Simulation summary

compound & system & method & remark & E$_{des}$,total (both gaseous products) [eV] \\
\hline
GaN(0001) surface with 3/4 ML NH$_2$ and 1/4 ML NH$_3$ atop the surface Ga atoms & etch step *Ga + *NH2 + HF(g) + NH3(g) → *Ga-F + NH3(g) + NH3(g) (HF turning NH2 into NH3, with NH3 as the proton's relay), 1.05 nm² cell & r2SCAN+rVV10 & not checked against measurements; includes a rearrangement after desorption; the polar slab has an unscreened field & -0.70 \\